Simulation summary

## CaRu2P2 (I4/mmm)
a calculation of the electrons' pair interaction (RPA screening on LDA's bands) results
electron-electron repulsion parameter μ: 0.15